Simulation summary

Q: What does DFT (PBE) give for Ge4HfSnO8 in P2/m, monoclinic?
A: The V/N is 15.3 Å^3/atom.

Task: estimate the DFT (PBEsol) result for TlGaPAs in Pmm2, orthorhombic (under uniaxial strain of +1% in the [001] direction).
Answer: energy relative to the unstrained structure 0.444 meV per atom and σ (uniaxial, tension positive) 0.608 GPa

Q: What does DFT (PBE) give for Mg2ZnO3 in P-3m1?
A: The V/N is 9.8 Å^3/atom.

Task: estimate the PBE0@PBE result for YInGa4Al2N8 in Pm, monoclinic (under uniaxial strain of +2.4% in the [100] direction).
Answer: calculated minimum direct band gap 3.216 eV